With r2SCAN+rVV10, we obtain for a polar Pca2_1 Hf₀.₅Zr₀.₅O₂(001) slab between the (110) faces of two tungsten electrodes shorted together (8 cation planes thick, ordered alloy, bcc W strained to fit the film, abrupt single-domain model, polarization counted from cubic fluorite, with Ti in place of all the outermost cations at its top interface, polarized toward the top interface, at the interface that the polarization points toward) (remark: not checked against measurements; the film reconstructed here) an areal density of contacts from the film's O to the electrode's W of 12.6 per nm², a shortest length of contacts from the film's O to the electrode's W of 2.03 Å, a mean length of contacts from the film's O to the electrode's W of 2.13 Å, an areal density of contacts from the film's Ti to the electrode's W of 29.0 per nm², a shortest length of contacts from the film's Ti to the electrode's W of 2.63 Å and a mean length of contacts from the film's Ti to the electrode's W of 3.14 Å.